Calculated properties

We ran HSE06 hybrid DFT on NaGaBrCl₃ in Cm and found that its calculated minimum vertical gap between the valence and conduction bands is 5.39 eV.

When PbSb2O6-type CaSb2O6 in P-31m is calculated with HSE06 hybrid DFT, the calculated minimum vertical gap between the valence and conduction bands is 5.10 eV.

When MgCd₃Se₄ in P4̄3m is calculated with rev-vdW-DF2, the calculated minimum vertical gap between the valence and conduction bands is 0.90 eV.

When Ba2OS in R-3m is calculated with HSE06 hybrid DFT, the calculated minimum vertical gap between the valence and conduction bands is 3.18 eV.

We ran HSE06 hybrid DFT on Zn₂Sn₂SbP₃ in Pmm2 and found that its calculated minimum vertical gap between the valence and conduction bands is 0.66 eV.

When AuSiP in R3m is calculated with HSE06 hybrid DFT, the calculated minimum vertical gap between the valence and conduction bands is 1.61 eV.

When BiAsO₄ in I4₁/amd is calculated with HSE06 hybrid DFT, the calculated minimum vertical gap between the valence and conduction bands is 4.92 eV.

We ran HSE06 hybrid DFT on NaYF₄ in P4/mmm and found that its calculated minimum vertical gap between the valence and conduction bands is 9.46 eV.